DFT results

PET-OMat-S (machine-learned potential) predicts that CaPtZn2(11-20) surface (space group R3m) (4.4 Å film) has a surface energy σ of 0.8 J/m².